Simulation summary

gas-phase reaction Ge(dmamp)2 + NH3 → Ge(NH2)(dmamp) + Hdmamp, dmamp: 1-dimethylamino-2-methyl-2-propoxo
functional: r2SCAN-D4//PBE0-D3(BJ)
remark: not checked against measurements
reaction enthalpy at 298 K: 65.2 kJ/mol